When Na2MoO4 (space group Cmcm) is calculated with r2SCAN meta-GGA, the stabilization energy due to electron self-trapping is 1.13 eV, the self-trapped electron level depth is 2.50 eV and the E_CBM − E_level for an electron self-trapped on molybdenum is 2.50 eV.